DFT results

formula	space group	theory	density of states within about 0.4 eV of the Fermi level [states/eV per atom]
Ga2PdLaSi	#5	r2SCAN+rVV10	0.259